Na6MgS4 in P6_3mc, #186, compare: mixture by GGA-PBEsol => V_PBEsol 21.99 A^3/atom, PBEsol formation energy -1.154 eV atom⁻¹
SiB6O11 in C2, #5, compare: mixture by GGA-PBEsol => V_PBEsol 23.06 A^3/atom, PBEsol formation energy -2.485 eV atom⁻¹
chalcopyrite CuBS2, compare: elements by GGA-PBEsol => V_PBEsol 13.76 A^3/atom, PBEsol formation energy -0.418 eV atom⁻¹
Li4SbS2Br3 in P2_1/m, #11, compare: mixture by GGA-PBEsol => V_PBEsol 20.12 A^3/atom, PBEsol formation energy -1.202 eV atom⁻¹
ordered K0.5Li0.5ClO4 in P-3, #147, compare: mixture by GGA-PBEsol => V_PBEsol 13.96 A^3/atom, PBEsol formation energy -0.721 eV atom⁻¹